Computed values

* trigonal KCdZn<sub>2</sub>(BO<sub>3</sub>)<sub>2</sub>F(0001) surface (space group P-31c), Zn termination above BO<sub>3</sub>, from the bulk band edges: r2SCAN IP 6.2 eV